compound	symmetry	case	theory	remark	result
Cd2SSe	R3m	(11-20) surface, 8.6 Å film	PBE	-	nearest-neighbor distance averaged over all atoms 2.547 Å; geometric slab thickness excluding atomic radii 7.066 Å; minimum atomic pair distance r_min 2.499 Å
L11 CuNi(11-20) surface	-	slab thickness = 3.7 Å	PBEsol	-	nearest-neighbor distance averaged over all atoms 2.368 Å; geometric slab thickness excluding atomic radii 2.426 Å; minimum atomic pair distance r_min 2.252 Å
Mg3SSe2	P3m1	(11-20) surface, 8.3 Å film	r²SCAN	-	nearest-neighbor distance averaged over all atoms 2.450 Å; geometric slab thickness excluding atomic radii 6.631 Å; minimum atomic pair distance r_min 2.355 Å
Pt2GeSi	Pmn21	(100) surface, 3.7 Å film	PBE	-	nearest-neighbor distance averaged over all atoms 2.457 Å; geometric slab thickness excluding atomic radii 2.993 Å; minimum atomic pair distance r_min 2.416 Å
monoclinic ordered MoS1.5Se0.5	P2_1/m, monoclinic	sheet, number of layers: 1	rev-vdW-DF2	-	nearest-neighbor distance averaged over all atoms 2.427 Å; separation of the outermost nuclei along the surface normal 3.295 Å; lattice constant a 3.198 Å; cell parameter along the b axis 5.533 Å
Ti2Pt2GeSi	R3m	(11-20) surface, 6.2 Å film	PBEsol	-	nearest-neighbor distance averaged over all atoms 2.468 Å; geometric slab thickness excluding atomic radii 4.390 Å; minimum atomic pair distance r_min 2.395 Å
tetragonal AlGaNiPd(110) surface	P4mm, tetragonal	slab thickness = 4.2 Å	PBEsol	-	nearest-neighbor distance averaged over all atoms 2.470 Å; geometric slab thickness excluding atomic radii 2.274 Å; minimum atomic pair distance r_min 2.418 Å
MgGeP2	I-42d	(110) surface, 4.1 Å film	r²SCAN	-	nearest-neighbor distance averaged over all atoms 2.273 Å; geometric slab thickness excluding atomic radii 2.954 Å; minimum atomic pair distance r_min 2.191 Å
zirconium oxide	-	(001) film, thickness ~14 Å, S replacing the outermost O atoms	PBE	-	nearest-neighbor distance averaged over all atoms 2.133 Å; separation of the outermost nuclei along the surface normal 13.51 Å; minimum distance d_min from a substitution site to any atom in the rest of the slab 2.434 Å
CsCl-type cesium iodide(110) surface	Pm-3m, cubic	slab thickness = 15.9 Å	PBEsol	-	nearest-neighbor distance averaged over all atoms 3.874 Å; geometric slab thickness excluding atomic radii 12.75 Å; minimum atomic pair distance r_min 3.844 Å
monoclinic MoWN(110) surface	P2/m, monoclinic	slab thickness = 4.9 Å	PBE	-	nearest-neighbor distance averaged over all atoms 2.004 Å; geometric slab thickness excluding atomic radii 3.689 Å; minimum atomic pair distance r_min 1.971 Å
rhombohedral Co2RhRu2(11-20) surface	R3m, rhombohedral	slab thickness = 5.2 Å	PBEsol	-	nearest-neighbor distance averaged over all atoms 2.433 Å; geometric slab thickness excluding atomic radii 3.869 Å; minimum atomic pair distance r_min 2.409 Å
tetragonal ZnHf4Si(100) surface	I422, tetragonal	slab thickness = 6.6 Å	PBE	-	nearest-neighbor distance averaged over all atoms 2.708 Å; geometric slab thickness excluding atomic radii 4.791 Å; minimum atomic pair distance r_min 2.631 Å
NiCu3	-	(111) film, thickness ~8 Å, Pt replacing the outermost Cu atoms	PBEsol	-	nearest-neighbor distance averaged over all atoms 2.488 Å; separation of the outermost nuclei along the surface normal 6.431 Å; minimum distance d_min from a substitution site to any atom in the rest of the slab 2.503 Å
orthorhombic NiPtCo(100) surface	Imm2, orthorhombic	slab thickness = 4.0 Å	PBE	-	nearest-neighbor distance averaged over all atoms 2.439 Å; geometric slab thickness excluding atomic radii 2.641 Å; minimum atomic pair distance r_min 2.268 Å
rhombohedral CuMn(10-10) surface	R-3m, rhombohedral	slab thickness = 5.6 Å	PBEsol	doubtful	nearest-neighbor distance averaged over all atoms 2.345 Å; geometric slab thickness excluding atomic radii 4.607 Å; minimum atomic pair distance r_min 2.178 Å
CoRu	-	(001) film, about 12 Å thick, with Mn for the outermost Ru	PBEsol	-	nearest-neighbor distance averaged over all atoms 2.389 Å; separation of the outermost nuclei along the surface normal 9.853 Å; minimum distance d_min from a substitution site to any atom in the rest of the slab 2.409 Å
YNi2Si2	I4/mmm	(100) surface, 4.0 Å film	PBE	-	nearest-neighbor distance averaged over all atoms 2.358 Å; geometric slab thickness excluding atomic radii 2.381 Å; minimum atomic pair distance r_min 2.273 Å
ilmenite NaSbO3	R-3	(10-11) surface, 4.5 Å film	PBE	-	nearest-neighbor distance averaged over all atoms 2.005 Å; geometric slab thickness excluding atomic radii 3.711 Å; minimum atomic pair distance r_min 1.864 Å
CoAl2	P-3m1	(11-20) surface, 6.9 Å film	PBEsol	-	nearest-neighbor distance averaged over all atoms 2.374 Å; geometric slab thickness excluding atomic radii 5.598 Å; minimum atomic pair distance r_min 2.328 Å
palladium	-	(110) film, thickness ~8 Å, Ag replacing the outermost Pd atoms	PBE	-	nearest-neighbor distance averaged over all atoms 2.787 Å; separation of the outermost nuclei along the surface normal 7.135 Å; minimum distance d_min from a substitution site to any atom in the rest of the slab 2.823 Å
In4GaPAs4	Imm2	(010) surface, 6.3 Å film	PBEsol	-	nearest-neighbor distance averaged over all atoms 2.563 Å; geometric slab thickness excluding atomic radii 4.826 Å; minimum atomic pair distance r_min 2.426 Å
rhombohedral ordered In0.5Ga0.5Se	R3m, rhombohedral	sheet, number of layers: 1	PBE+D3(BJ)	-	nearest-neighbor distance averaged over all atoms 2.574 Å; separation of the outermost nuclei along the surface normal 5.132 Å; lattice constant a 3.892 Å
TiBr3	R-3	sheet, 2 layers	PBE+D3(BJ)	-	nearest-neighbor distance averaged over all atoms 2.573 Å; separation of the outermost nuclei along the surface normal 9.251 Å; mean interlayer spacing ⟨d⟩ 6.223 Å
rock-salt tin monotelluride(001) surface	-	slab thickness = 6.3 Å	PBEsol	-	nearest-neighbor distance averaged over all atoms 2.897 Å; geometric slab thickness excluding atomic radii 3.177 Å; minimum atomic pair distance r_min 2.897 Å
hexagonal lithium peroxide(11-20) surface	P6_3/mmc, hexagonal	slab thickness = 6.3 Å	PBE	-	nearest-neighbor distance averaged over all atoms 1.739 Å; geometric slab thickness excluding atomic radii 4.885 Å; minimum atomic pair distance r_min 1.539 Å
monoclinic Cu2NiPt(010) surface	C2/m, monoclinic	slab thickness = 7.9 Å	PBEsol	-	nearest-neighbor distance averaged over all atoms 2.466 Å; geometric slab thickness excluding atomic radii 6.493 Å; minimum atomic pair distance r_min 2.424 Å
rhombohedral strontium subnitride(11-20) surface	R-3m, rhombohedral	slab thickness = 7.6 Å	PBEsol	-	nearest-neighbor distance averaged over all atoms 2.357 Å; geometric slab thickness excluding atomic radii 5.848 Å; minimum atomic pair distance r_min 2.321 Å
TaNbN2	Pmm2	(010) surface, 10.3 Å film	r²SCAN	-	nearest-neighbor distance averaged over all atoms 2.164 Å; geometric slab thickness excluding atomic radii 8.704 Å; minimum atomic pair distance r_min 2.048 Å
monoclinic Zr2HfN3(100) surface	C2/m, monoclinic	slab thickness = 20.6 Å	PBE	-	nearest-neighbor distance averaged over all atoms 2.234 Å; geometric slab thickness excluding atomic radii 18.44 Å; minimum atomic pair distance r_min 2.130 Å
WMn	Cmm2	(010) surface, 4.2 Å film	PBEsol	-	nearest-neighbor distance averaged over all atoms 2.458 Å; geometric slab thickness excluding atomic radii 2.267 Å; minimum atomic pair distance r_min 2.348 Å
AlNb2C MAX phase(10-10) surface	P6_3/mmc, hexagonal	slab thickness = 8.0 Å	PBEsol	-	nearest-neighbor distance averaged over all atoms 2.281 Å; geometric slab thickness excluding atomic radii 6.891 Å; minimum atomic pair distance r_min 2.124 Å